Computed values

manganese mercury telluride (Mn₃HgTe₄) (P1), uniaxially strained by -1.5% along [010] by r²SCAN -> highest zone-centre vibration of the computed cell 191.9 cm⁻¹, largest spin moment on one atom 4.494 μB, energy relative to the unstrained cell 1.142 meV/atom, uniaxial stress, positive in tension -0.742 GPa
Ru₃As₁₀P₂ (P1̄) by r²SCAN -> highest zone-centre vibration of the computed cell 389.9 cm⁻¹, energy of mixing from RuP4 and RuAs4 in the P-1 structure 23.25 meV/atom
lanthanum tin lead oxide (La₄SnPb₃O₄) (I4mm) by r²SCAN -> highest zone-centre vibration of the computed cell 498.6 cm⁻¹, energy of mixing from LaSnO and LaPbO in the P4/nmm structure 1.888 meV/atom
intermetallic NaZrRhSn (F4̄3m) by r²SCAN -> highest zone-centre vibration of the computed cell 291.8 cm⁻¹
SrMoO4 (P21/m) by r²SCAN -> highest zone-centre vibration of the computed cell 923.7 cm⁻¹
strontium scandate (Fd3̄m) by r2SCAN+D3(BJ) -> highest zone-centre vibration of the computed cell 646.2 cm⁻¹
lanthanum iron molybdenum carbide (La₂Fe₃MoC₄) (C222) by MACE-MPA-0 (machine-learned potential) -> highest zone-centre vibration of the computed cell 565.0 cm⁻¹, energy of mixing from LaFe2C2 and LaMo2C2 in the I4/mmm structure 64.77 meV/atom
ordered Cs₀.₅Rb₀.₅NaZrO₃ (Amm2) by r²SCAN -> highest zone-centre vibration of the computed cell 717.0 cm⁻¹
Cs2CaI3Cl (Immm) by r2SCAN+D3(BJ) -> highest zone-centre vibration of the computed cell 272.6 cm⁻¹, energy of mixing from Cs2CaI4 and Cs2CaCl4 in the I4/mmm structure -20.05 meV/atom
KMgAgTe2 (I-4m2) by PBEsol -> highest zone-centre vibration of the computed cell 256.8 cm⁻¹
Ga2AlAsSeS2 (Cm) by PET-OMAD-S (machine-learned potential) -> highest zone-centre vibration of the computed cell 423.3 cm⁻¹, energy of mixing from Ga2AlAsSe3 and Ga2AlAsS3 in the Cm structure 9.322 meV/atom
rubidium potassium scandium chloride (RbK₂ScCl₆) (R3̄) by r²SCAN -> highest zone-centre vibration of the computed cell 281.8 cm⁻¹, energy of mixing from K3ScCl6 and Rb3ScCl6 in the R-3 structure 8.916 meV/atom
La3ScS (Pm-3m) by PBEsol -> highest zone-centre vibration of the computed cell 340.0 cm⁻¹
manganese platinum fluoride (MnPtF₆) (R3̄), uniaxially strained by +2% along [112̄0] by HSE06 -> highest zone-centre vibration of the computed cell 643.9 cm⁻¹, largest spin moment on one atom 4.434 μB
ZrTiAu2Al2 (C2/m) by PET-OMat-S (machine-learned potential) -> highest zone-centre vibration of the computed cell 325.9 cm⁻¹
lanthanum silver oxide (LaAgO₃) (Ama2) by PBEsol -> highest zone-centre vibration of the computed cell 613.9 cm⁻¹
SnCaBa₂Se₂S₂ (P2/m) by r²SCAN -> highest zone-centre vibration of the computed cell 209.6 cm⁻¹
Sr2Y2AgAuSe6 (Amm2) by HSE06 -> highest zone-centre vibration of the computed cell 192.4 cm⁻¹, energy of mixing from SrYAgSe3 and SrYAuSe3 in the Cmcm structure -0.514 meV/atom
intermetallic TiRuIrAl (F4̄3m) by PET-OMat-S (machine-learned potential) -> highest zone-centre vibration of the computed cell 350.9 cm⁻¹
AlGa3N2PAs (Cm) by SevenNet-l3i5 (machine-learned potential) -> highest zone-centre vibration of the computed cell 481.5 cm⁻¹, energy of mixing from Ga4N2PAs and Al4N2PAs in the I-42m structure -4.329 meV/atom
Zn₃MgHg₂S₄Se₂ (Pm) by PBEsol -> highest zone-centre vibration of the computed cell 343.4 cm⁻¹, energy of mixing from HgZn2S2Se and HgMg2S2Se in the R3m structure 5.036 meV/atom
intermetallic TaFeNi₂ (I4/mmm) by PET-OMat-S (machine-learned potential) -> highest zone-centre vibration of the computed cell 253.3 cm⁻¹
Ta3NbN4O4 (P1) by PBEsol -> highest zone-centre vibration of the computed cell 820.6 cm⁻¹, energy of mixing from TaNO and NbNO in the P21/c structure 0.064 meV/atom
L10 PdCo by MACE-MPA-0 (machine-learned potential) -> highest zone-centre vibration of the computed cell 231.1 cm⁻¹
Ag4Au4SeS3 (Cm) by HSE06 -> highest zone-centre vibration of the computed cell 319.3 cm⁻¹
ordered Hg₀.₅Zn₀.₅Se (I4̄2d) by HSE06 -> highest zone-centre vibration of the computed cell 211.8 cm⁻¹
lanthanum bismuth iron oxide (LaBiFe₂O₆) (R32) by SevenNet-0 (machine-learned potential) -> highest zone-centre vibration of the computed cell 576.6 cm⁻¹
SrCaSn (Pnma) by r²SCAN -> highest zone-centre vibration of the computed cell 189.3 cm⁻¹
potassium rubidium scandium telluride (K₂RbSc₃Te₆) (Cm) by r²SCAN -> highest zone-centre vibration of the computed cell 241.8 cm⁻¹, energy of mixing from RbScTe2 and KScTe2 in the R3m structure 2.363 meV/atom
ordered Al₀.₈In₀.₂P₀.₈Sb₀.₂ (I4̄) by HSE06 -> highest zone-centre vibration of the computed cell 433.5 cm⁻¹, energy of mixing from In5P4Sb and Al5P4Sb in the I-4 structure 3.911 meV/atom
potassium tetrabromomercurate (C2/m) by r²SCAN -> highest zone-centre vibration of the computed cell 185.9 cm⁻¹
RhPS (P2₁3) by HSE06 -> highest zone-centre vibration of the computed cell 492.1 cm⁻¹